Calculated properties

Compound; Symmetry; System; Theory; Result
Ca2Ga2O5; No. 46; substitutional Cu impurity at the Ca site, 1 in 8; PBE0; "computed maximum gap around the Fermi energy 4.104 eV; computed energy separation between the highest filled and lowest empty states 4.104 eV; total spin magnetic moment of the cell 1 μ_B; maximum site-projected spin moment 0.750 μ_B"
Cd2HgZn2Se5; No. 160; -; r²SCAN; "computed maximum gap around the Fermi energy 0.600 eV; computed energy separation between the highest filled and lowest empty states 0.600 eV"